Computed values

Crystal & Symmetry & System & Functional & Result \\
\hline
Ga$_{6}$P$_{2}$AsSb$_{3}$ & P3m1 & - & DFT-HSE06 & average volume per atom 25 Å³/atom \\
BaSrCaSeO$_{6}$ & F-43m & - & PET-OMAD-S+D3(BJ) (machine-learned potential) & average volume per atom 13 Å³/atom \\
Mg$_{2}$Cd$_{2}$Zn$_{2}$Se$_{5}$S & C2 & - & SevenNet-0 (machine-learned potential) & E$_{form}$ -0.9 eV per atom \\
HfZrSe$_{3}$Te & P3m1 & -2.25% uniaxial strain along [1-100] & N12-SX & DOS within ~0.2 eV of E$_{F}$ 0.112 states/eV per atom \\